Simulation summary

[PBEsol ΔSCF on r²SCAN+rVV10 geometries] OH-terminated m-HfO2(-111) (terminal OH: 2.3 nm⁻², bridging OH: 2.3 nm⁻²), surface Hf atom (bonded to 6 O, and to I of the adsorbate; 1.9 Å below the adsorbate-free surface's top heavy atom) beside intact adsorbed HI, adsorbate coverage of 0.76 per nm² (remark: its lab check passed, but had no case like this; its calibration, in a metal, may not carry over; at best metastable, as a reacted form is lower; less sure for a transition metal in a compound): BE(Hf 4f7/2) relative to E_vac of the surface prior to adsorption (single-line experimental calibration) = 21.12 eV